Crystal	Space group	Theory	net spin moment [μ_B/atom]
PdCo5	P-62m	r²SCAN	1.57
VMnSiO5	Cc	r2SCAN+U	0.00
PbSb2O6-type CaSb2O6	P-31m	HSE06	0.00
VMnLiO4	Imma	r2SCAN+rVV10	0.00
Na2Sr(OH)2S·6H2O	P4mm	r2SCAN+rVV10	0.00
IrCrP	P-62m	GGA-PBE	0.00
GdCI	C2/m	r2SCAN+rVV10	0.00
InRaGeH	P3m1	r²SCAN	0.00
elpasolite CrNaRb2F6	-	r²SCAN	0.30
RbICl4	I4/mcm	r2SCAN+rVV10	0.00
Sr3BN3	P4/mmm	r2SCAN+rVV10	0.00
NaAuO2	Cmcm	r2SCAN+rVV10	0.00